Computed values

H-transfer step from adsorbed CH₃C(O)NCH to the Ru(101̄5) surface, CH₃C(O)NCH* → CH₃C(O)NC* + H* | rev-vdW-DF2 (remark: not checked against measurements) | energy of reaction with all species adsorbed separately -0.47 eV
reaction Mo((CH3)3CN)2Cl2* + Al(CH3)2* → Mo((CH3)3CN)2Cl* + Al(CH3)2Cl* on Mo(110) | rev-vdW-DF2 (remark: this method puts whole depositions too far uphill) | energy of reaction with all species adsorbed separately 0.27 eV